Simulation summary

Calculations on Mg2Cd4S4TeSe (Cm) with LDA (remark: doubtful: it includes the strain energy of another functional's geometry) yield an energy of mixing ΔE_mix (reference states: MgCd2S2Te and MgCd2S2Se, both in space group P3m1) of 1.793 meV per atom.